Computed values

## cubic PtSbI (space group F-43m, no. 216)
r2SCAN+rVV10 results
magnetic moment: 0.00 μB per atom